{"compound": "CsTlMnO2", "space_group": "C2/m", "method": "r2SCAN meta-GGA", "net magnetization [Bohr magnetons per atom]": 0.0}
{"compound": "CoNiSi", "space_group": "F-43m", "method": "GGA-PBEsol", "remark": "doubtful", "net magnetization [Bohr magnetons per atom]": 0.4}
{"compound": "C14 TiFe2", "method": "GGA-PBEsol", "net magnetization [Bohr magnetons per atom]": 0.3}
{"compound": "double perovskite La2CrFeO6", "space_group": "R-3", "system": "ε_[0001] = -1%, uniaxial", "method": "revTPSS", "remark": "not the ground state", "net magnetization [Bohr magnetons per atom]": 0.8}
{"compound": "PtCo7Si4", "space_group": "Pmm2", "method": "WC", "net magnetization [Bohr magnetons per atom]": 0.1}
{"compound": "spinel Ni2GeO4", "system": "ferromagnetic", "method": "PBE0", "net magnetization [Bohr magnetons per atom]": 0.6}
{"compound": "CsNiCl3", "space_group": "P63/mmc", "system": "+2.4% uniaxial strain along [0001]", "method": "TPSS", "net magnetization [Bohr magnetons per atom]": 0.4}
{"compound": "Y2Fe17C3", "space_group": "R-3m", "method": "GGA-PBE", "net magnetization [Bohr magnetons per atom]": 1.6}